[SevenNet-l3i5 (machine-learned potential)] Y-Lu-Co compound YLu3Co4 in #8 (remark: doubtful: it relaxed to a cell whose proportions differ from the given one's by over 8%): mean atomic volume = 18.7 Å³ per atom
[rev-vdW-DF2] yttrium hafnium carbide (Y2HfC3) in #139: mean atomic volume = 14.7 Å³ per atom
[HISS] barium copper sulfide (Ba2Cu3S5) in #65, (001) in-plane biaxial strain of +3% (remark: doubtful: it relaxed to a cell whose proportions differ from the given one's by over 8%): mean atomic volume = 25.9 Å³ per atom
[MACE-MPA-0 (machine-learned potential)] HgCd3STe3 in #38: mean atomic volume = 34.3 Å³ per atom
[PET-MAD-S 1.6 (machine-learned potential)] zirconium tantalum aluminum carbide (ZrTaAlC) in #187: mean atomic volume = 15.7 Å³ per atom
[PET-OMAD-S (machine-learned potential)] SrCuO2 in Cmcm: mean atomic volume = 14.0 Å³ per atom
[DFT-r2SCAN] AsTaO4 in #8: mean atomic volume = 14.1 Å³ per atom
[OFR2] Lu-Cu-In compound LuCu4In in #216: mean atomic volume = 14.7 Å³ per atom
[MS1] CaCd3 in Pm-3m: mean atomic volume = 24.7 Å³ per atom
[MS-B86bl] CaPdP in P63/mmc: mean atomic volume = 20.4 Å³ per atom
[DFT-HSE06] HfAlSi in Fdd2: mean atomic volume = 17.3 Å³ per atom
[DFT-PBEsol] Sr3Be3SbAs2H3 in R3: mean atomic volume = 16.6 Å³ per atom